First-principles data

| Crystal | System | Functional | Remark | Result |
|---|---|---|---|---|
| amorphous In-Ga-Zn oxide (In:Ga:Zn = 3:1:2) | O atom (neighbours In at 2.05 Å (which has 4 O), In at 2.13 Å (6 O), In at 2.16 Å (5 O); 2.76 Å from the defect) at an O vacancy (charge +1; the missing O was bonded to 2 In and 1 Ga; nearest metals In at 1.9 Å, In at 2.1 Å, Ga at 2.3 Å, In at 3.3 Å and In at 3.7 Å) | LAK on r²SCAN geometries | not checked against measurements; a learned potential made the glass; it may ionize in a larger cell; this form is never the stable one in HSE06 | ¹⁷O a_iso -47.3 MHz; ¹⁷O hyperfine principal value (smallest in magnitude) -37.2 MHz; intermediate-magnitude principal component of the oxygen-17 hyperfine interaction -37.4 MHz; largest-magnitude principal component of the oxygen-17 hyperfine interaction -67.3 MHz |
| isolated slab with 8 metal-atom layers built from bulk ferroelectric Pca21 ZrO2 in the (011) orientation | polar along c, 1 O removed from each face per 38 Å² cell and 2 F added per O removed, polarity labels refer to the as-cut slab | r²SCAN+rVV10 | not checked against measurements; the film left that phase as it relaxed, and what it became depends on the search | interlayer spacing between cation layers 1 and 2 (numbered from the positively polarized surface) 1.490 angstrom; interlayer spacing between cation layers 2 and 3 (numbered from the positively polarized surface) 1.979 angstrom; interlayer spacing between cation layers 3 and 4 (numbered from the positively polarized surface) 1.722 angstrom; interlayer spacing between cation layers 4 and 5 (numbered from the positively polarized surface) 1.931 angstrom; interlayer spacing between cation layers 5 and 6 (numbered from the positively polarized surface) 1.725 angstrom; interlayer spacing between cation layers 6 and 7 (numbered from the positively polarized surface) 1.986 angstrom |
| CH2CHCHCH2* → CH2CHCCH2* + H* on Rh(111) | - | r²SCAN+rVV10//rev-vdW-DF2 | the same calculation in rev-vdW-DF2 missed its lab check; the slab's lower magnetic state isn't used | activation energy from the adsorbed reactant 0.43 eV; transition-state energy relative to the gas-phase reactant -2.29 eV |
| beryllium–osmium neutral-atom pair in isolation | pair energy minus the sum of the isolated-atom energies, lowest state found | scalar-relativistic LDA | not checked against measurements; lacks spin-orbit coupling, which matters here | pair interaction energy at an interatomic distance of 0.7 Å 155.0 eV; pair interaction energy at an interatomic distance of 0.8 Å 91.21 eV; pair interaction energy at an interatomic distance of 0.9 Å 54.06 eV; pair interaction energy at an interatomic distance of 1 Å 32.49 eV; pair interaction energy at an interatomic distance of 1.1 Å 19.49 eV; pair interaction energy at an interatomic distance of 1.2 Å 11.36 eV |
| aqueous conversion of [Fe(C3H6NO3)(H2O)4]²⁺ (octahedral, sextet, ligand bound by 1 alcohol O and 1 carboxyl O, protonated at amine N) to [Fe(C3H7NO3)(OH)(H2O)4]²⁺ (octahedral, sextet, ligand bound by 1 carboxyl O, protonated at alcohol O and amine N) | balanced by liquid water; ligand, in any protonation state: L-serinate | LC-ωPBE-D3(BJ)/SMD//B3LYP-D4 with no outer waters | not checked against measurements | standard Gibbs free energy change at 25 °C 15.1 kJ/mol |
| [Zr(C5H7O2)(OH)3(H2O)] in water | octahedral, singlet, ligand bound by 2 carbonyl O; ligand, in any protonation state: acetylacetonate | B3LYP-D4/C-PCM with 12 explicit outer waters | - | mean bond length from Zr to the ligand's carbonyl O 2.199 Å; ⟨r(Zr–OOH)⟩ 2.023 angstrom; mean Zr–O(aqua) distance 2.291 angstrom; hydrogen-bond number NHB (donor: solute, acceptor: outer waters) 5; count of accepted hydrogen bonds from outer-sphere water 6 |
| interstitial O in a stack of monoclinic HfO2(010) between TiN(001) electrodes with 7.5 more O per nm² | 2.4 Å inside the electrode from interface 1, 9.4×10¹³ per cm² | HSE06 | one site in one model; the defect moves or rebonds away from this site | Bader charge on O -1.44 e |
| intermediate of the gas-phase ligand exchange RuCp2 + AlH3 → RuHCp + AlH2Cp | total spin 0, having both the existing and the new bonds | r²SCAN-D4//ωB97X-D3(BJ) | not checked against measurements | H_rel (298 K, separated reactants as zero) -49.5 kJ/mol |
| amorphous Al2O3 with 7.2 F per nm² | surface F atom (bonded to Al; accepting an H bond from Cl; 0.4 Å above the adsorbate-free surface's top heavy atom) beside intact adsorbed HCl, coverage 0.90 per nm² | r²SCAN+rVV10 | one small patch, and a learned potential made the glass; the surface is metastable, as it has a lower form; a bond of the surface opens | bond length d(F-Al) 1.70 angstrom; H···A contact length of the accepted hydrogen bond (D = Cl) 1.54 angstrom |
| HfO2(-111) (monoclinic, hydroxylated, 2.3 terminal OH nm⁻² + 2.3 bridging OH nm⁻²) | surface O atom (bonded to 3 Hf, and to Mo of the adsorbate; 1.1 Å below the adsorbate-free surface's top heavy atom) beside the adsorbed product of the step O-H* + MoF6 → O-MoF5* + HF, coverage 0.76 × 10¹⁴ cm⁻² | r²SCAN ΔSCF on r²SCAN+rVV10 geometries | its lab check passed, but had no case like this; the product may have lower forms | O 1s core ionization energy (relative to the vacuum level of the surface with no adsorbate, calibrated using one experimental peak) 535.81 eV; oxygen 1s core-electron binding energy shift (ΔCEBE) from the same level in the substrate 0.61 eV; O 1s initial-state shift vs. the substrate line 0.63 eV; O 1s core-level shift from the substrate line (final-state part only) -0.02 eV |
| V_O + H near the interface of a-Al2O3 on a-InGaZnO4 | 2.5 Å from interface 2 on the amorphous InGaZnO4 side | HISS | one site in one model; a nearby site is lower; a lower state of another sort isn't counted; a lower structure may be missing; the passivant doesn't stay bonded at the defect; includes a wider rearrangement of the stack; its depth differs with its charge; not checked against measurements | detachment energy of hydrogen as a free atom when the Fermi level lies at the valence band edge of amorphous InGaZnO4 6.93 eV; binding energy of H relative to a free H atom (positive if bound), Fermi level at midgap of amorphous InGaZnO4 5.15 eV |
| gas-phase dissociative electron attachment e⁻ + B(OMe) → B + OCH3⁻ | - | CCSD(T)//ωB97X-D3(BJ) | not checked against measurements | thermodynamic threshold energy at 0 K 4.67 eV |
| Cu2O(100) slab with 5.6 bridge-bonded OH per nm² (native Cu oxide model) | reaction [C2H5O]* + MoCl5 → Cl* + [C2H5O]MoCl4 at a full inhibitor layer of ethanol (bound by EtOH + OH* → C2H5O* + H2O; 5.6 per nm²), slab cell with a surface area of 1.43 nm² | optB88-vdW//r²SCAN+rVV10 | not checked against measurements; other bonds change too | energy of the adsorbed products relative to the separated reactants -1.15 eV; ΔE_rxn (separated reactants → separated products) -0.78 eV |
| interstitial hydrogen near the interface between amorphous HfO2 and monolayer WS2 | 0.4 Å into the monolayer WS2 from interface 2, bonded to 1 O at charge +1, bonded to 1 Hf at charge -1 | HSE06+D3(BJ) | one site in one model; shallow levels aren't counted | most stable charge state from VBM to CBM of ML WS2 1 e |
| amorphous SiO2 with free OH (rearranged, 5.5 HF adsorbed per nm²) | removal of one surface atom as H2O(g), A = 1.45 nm² per surface cell | rev-vdW-DF2//r²SCAN+rVV10 | not checked against measurements; a rebuilt layer, which a real surface needn't reach; an upper bound; one patch of a glass that a learned potential made | lowest-energy removal cost among the sites examined, any ligands taken off the surface 0.41 eV |
| isolated slab with 6 metal-atom layers built from bulk ferroelectric Pca21 Hf0.5Zr0.5O2 in the (100) orientation | polar axis c, Hf and Zr in alternate planes, 1×2 cell, bare, doped with 1 Si for Hf per 51 Å² cell, dopants in the outermost cation layer at the face with the lower vacuum level before doping | r²SCAN+rVV10 | this method missed its lab check; the doped film is only metastable; includes the doped film's leaving its phase with the dopants in the middle | segregation energy relative to the film center (negative = favorable) -0.323 eV per Si |
| MoO2Cl2/In0.5Ga0.5As(110) adsorption system with a bare substrate | molecularly adsorbed at 0.69 per nm² | RPBE-D3//r²SCAN+rVV10 | the same calculation in r2SCAN+rVV10 missed its lab check; the alloy is an ordered stand-in | E_ads (negative for stable adsorption) -1.33 eV |
| free-standing wz-GaN(0001) (bulk space group P6_3mc, thickness of 6 cation layers) | 2×2 lateral cell of 35 Å², positive face decorated with OH⁻ and negative face with H⁺, 3 per face per cell | PBEsol on r²SCAN+rVV10 geometries | not checked against measurements; sensitive to the arrangement of H | vacuum level difference between the polar faces (positive minus negative) 2.65 eV |
| gas-phase elimination of an atomic oxygen anion from AlOCl2⁻ to leave AlCl2 | - | ωB97M-V//ωB97X-D3(BJ) | not checked against measurements | fragmentation energy at 0 K 6.73 eV |
| the reaction CH2OH* → CHOH* + H* on Si/Ti-terminated Ti5Si3(0001) | - | harmonic transition-state theory on optB88-vdW//rev-vdW-DF2 | the same calculation in rev-vdW-DF2 missed its lab check on barriers; the program warned about an electronic state; the barrier may be too low, as DFT didn't follow the whole path | log10 of the forward rate coefficient in s⁻¹ at 200 °C 3.8; log10 of the forward rate coefficient in s⁻¹ at 300 °C 5.5; log10 of the forward rate coefficient in s⁻¹ at 400 °C 6.7; log₁₀(k_−1/s⁻¹), reverse step, per site with θ = 1 for each reacting adsorbate, T = 300 °C -1.4 |
| gas-phase reaction W((CH3)3CN)2(N(CH3)2)2 → W(CH3C(CH3)N)((CH3)3CN)(N(CH3)2)2 + CH3 | - | a collision-limit estimate on r²SCAN-D4//PBE0-D3(BJ) with Lindemann falloff | not checked against measurements | common logarithm of an upper bound to k in s⁻¹ at 300 °C, N2 bath gas at 100 Pa -3.6 |
| β-Si3N4 | manganese atom occupying a silicon lattice site (Mn_Si), charge +1, spin 1, about Cs symmetry, nucleus: N with 1 Mn at 1.77 Å and 2 Si at 1.77 Å, 1.77 Å from the atom with the most spin | r²SCAN on HSE06 geometries | - | ¹⁴N nuclear quadrupole coupling constant -1.40 MHz; N↑ − N↓ in the atom's Voronoi cell 0.037 electrons |
| polar o-ZrO2 with 6.25% of the cations replaced by Ge | εxx = εyy = +1% referred to the polar phase's (111) plane, this phase's own lowest-energy orientation, one SQS realization, Zr30Ge2O64 | r²SCAN+rVV10 | - | effective coordination number of germanium 5.5; mean bond length around Ge 1.917 angstrom; effective coordination number of zirconium 6.4; mean bond length around Zr 2.136 angstrom; effective coordination number of oxygen 3.2; mean bond length around O 2.116 angstrom |
| H interstitial defect in amorphous In2O3 | mean across sites | DD-PBE0 | a learned potential made the glass; not checked against measurements; in r2SCAN it would probably ionise first at some sites; a larger cell would probably lower r2SCAN's barrier at some sites | Ea,min of a single metal-to-metal H hop, q = -1 0.76 eV |